DFT-PBEsol gives diffusion of Mg along the fcc Cu Σ5 (210)[001] symmetric tilt GB (remark: the same calculation in r2SCAN missed its lab check; may depend on the cell's width) a migration barrier of the Mg interstitial or interstitialcy (along [1-20]) of 1.51 eV.